Task: estimate the DFT-r2SCAN result for the (010) facet of CoNi$_{7}$Si$_{8}$ (#2) (outermost layer Ni, subsurface Si, Si, Ni, Ni, Si and Ni).
Answer: surface energy σ 2.01 J/m²

Q: What does DFT-r2SCAN give for the (100) surface of Fe3Pd4 (C2/m) (ending in Fe over Pd)?
A: The surface energy σ is 1.96 J/m².

Task: estimate the DFT-r2SCAN result for the (101) facet of Mg$_{4}$Ag$_{3}$ (#139) (outermost layer half a plane of Ag, subsurface Ag and Mg).
Answer: surface energy σ 1.07 J/m²

Task: estimate the r2SCAN+rVV10 result for the (110) facet of polonium (#221) (outermost layer Po, subsurface Po).
Answer: surface energy σ 0.42 J/m²

Q: What does r2SCAN+rVV10 give for the (001) surface of CaLa2Se4 (I-42d) (ending in half a plane of La over 2 Se)?
A: The surface energy σ is 0.91 J/m².

Q: What does DFT-r2SCAN give for the (100) facet of yttrium chromate(V) (#141) (outermost layer O, subsurface YCrO$_{2}$)?
A: The surface energy σ is 0.59 J/m².

Task: estimate the DFT-r2SCAN result for the (110) facet of Y$_{2}$AgSe (#63) (outermost layer Ag, subsurface Y).
Answer: surface energy σ 1.10 J/m²

Q: What does DFT-r2SCAN give for the (110) facet of perovskite YGaO$_{3}$ (outermost layer O, subsurface half a plane of O and Y)?
A: The surface energy σ is 1.65 J/m².

Task: estimate the r2SCAN+U result for rhombohedral MnWO3(0001) (R-3) (terminated by Mn over 3 O).
Answer: surface energy σ 0.72 J/m²

Q: What does DFT-r2SCAN give for the (110) facet of silver metagermanate (#36) (outermost layer Ag, subsurface O)?
A: The surface energy σ is 0.60 J/m².

Q: What does DFT-r2SCAN give for the (11-20) facet of SrAlSiH (#156) (outermost layer SrAlSiH, subsurface SrAlSiH)?
A: The surface energy σ is 1.00 J/m².

Q: What does DFT-r2SCAN give for the (10-14) facet of YNiP (#194) (outermost layer NiP, subsurface 2 Y)?
A: The surface energy σ is 1.44 J/m².

Task: estimate the DFT-r2SCAN result for the (001) facet of NbMn$_{2}$P$_{12}$ (#15) (outermost layer P, subsurface Mn).
Answer: surface energy σ 1.13 J/m²

Task: estimate the r2SCAN+U result for the (101) facet of Ca$_{3}$Mn$_{2}$O$_{6}$ (#139) (outermost layer MnO, subsurface O).
Answer: surface energy σ 0.81 J/m²

Task: estimate the DFT-r2SCAN result for the (01-12) facet of AgRuF$_{6}$ (#148) (outermost layer F, subsurface 2 F).
Answer: surface energy σ 0.15 J/m²

Q: What does DFT-r2SCAN give for the (111) facet of B2 YZn (outermost layer half a plane of Zn, subsurface Y)?
A: The surface energy σ is 1.29 J/m².

Q: What does DFT-r2SCAN give for the (100) facet of ScPdSi (#62) (outermost layer Sc, subsurface Pd)?
A: The surface energy σ is 1.73 J/m².

Q: What does DFT-r2SCAN give for the (010) facet of Cd$_{4}$OS$_{3}$ (#31) (outermost layer Cd$_{2}$S$_{2}$, subsurface CdO)?
A: The surface energy σ is 0.49 J/m².

Task: estimate the DFT-r2SCAN result for the (10-10) facet of BaScPd$_{2}$Ga$_{2}$ (#164) (outermost layer PdGa, subsurface BaSc).
Answer: surface energy σ 1.18 J/m²

Q: What does DFT-r2SCAN give for the (100) facet of MgCoGe (#129) (outermost layer MgCoGe, subsurface MgCoGe)?
A: The surface energy σ is 1.39 J/m².

Q: What does DFT-r2SCAN give for the (101) facet of Sc$_{4}$GeSe$_{3}$ (#139) (outermost layer half a plane of ScSe, subsurface ScSe and ScGe)?
A: The surface energy σ is 0.89 J/m².

Task: estimate the DFT-r2SCAN result for the (01-12) facet of shandite Ni$_{3}$Pb$_{2}$S$_{2}$ (outermost layer half a plane of NiPb$_{2}$, subsurface S).
Answer: surface energy σ 0.85 J/m²

Task: estimate the DFT-r2SCAN result for the (101) facet of Zr$_{4}$CoP (#124) (outermost layer 2 Zr, subsurface CoP).
Answer: surface energy σ 1.77 J/m²

Q: What does DFT-r2SCAN give for the (11-2) facet of BaSF (#12) (outermost layer F, subsurface BaS)?
A: The surface energy σ is 0.52 J/m².